Calculated properties

CsLiTa2O6 (Fm-3m) was studied in DFT-PBEsol (remark: doubtful), where its hole mass (harmonic mean over directions) equals 1.505 m_e.

Cu2InGaO4 (P-3m1) was studied in DFT-PBE (remark: doubtful), where its hole mass (harmonic mean over directions) equals 3.048 m_e.